{"formula": "ordered ZnS0.25Se0.75", "sg": "P3m1", "case": "under 3 GPa", "xc": "r2SCAN meta-GGA", "remark": "without LO-TO splitting", "highest phonon wavenumber at q = 0 (without LO–TO splitting) [1/cm]": 332}
{"formula": "ZnNiSrGe2", "sg": "I4mm", "xc": "MACE-MPA-0 (machine-learned potential)", "remark": "without LO-TO splitting", "highest phonon wavenumber at q = 0 (without LO–TO splitting) [1/cm]": 217}
{"formula": "GaCo4Nb", "sg": "F-43m", "xc": "r2SCAN meta-GGA", "incompressibility [GPa]": 240}
{"formula": "AlB5N6", "sg": "P3m1", "case": "(0001) biaxial strain, ε = +0.75%", "xc": "revTPSS", "theoretical smallest direct gap [eV]": 4.869}
{"formula": "Ta2Se", "sg": "P4/nmm", "case": "under biaxial strain of +3% in the (001) plane, other dimensions fixed", "xc": "r2SCAN+D3(BJ)", "remark": "without LO-TO splitting", "highest phonon wavenumber at q = 0 (without LO–TO splitting) [1/cm]": 219}
{"formula": "SnPd7", "sg": "Fm-3m", "xc": "r2SCAN meta-GGA", "density of electronic states g(E) within roughly 0.2 eV on either side of the Fermi level [states/eV per atom]": 1.108}
{"formula": "Hg2SnTeSSe", "sg": "P21", "xc": "HSE06 hybrid DFT", "theoretical smallest direct gap [eV]": 1.962}
{"formula": "Pb2GeSe2Te", "sg": "P3m1", "case": "same cell size and shape as Pb2SnSe2Te", "xc": "DFT (PBEsol)", "lowest q = 0 optical phonon frequency ν_opt (minus sign if imaginary) [1/cm]": 37.60}